Calculated properties

formula, symmetry, method, remark, "E_mix (ref. Y₂ZrP₃ and Y₂HfP₃, both I4/mmm) [meV/atom]"
ordered Y₂Hf₀.₅Zr₀.₅P₃, Cmmm, optB86b-vdW, doubtful: it includes the strain energy of another functional's geometry, -0.102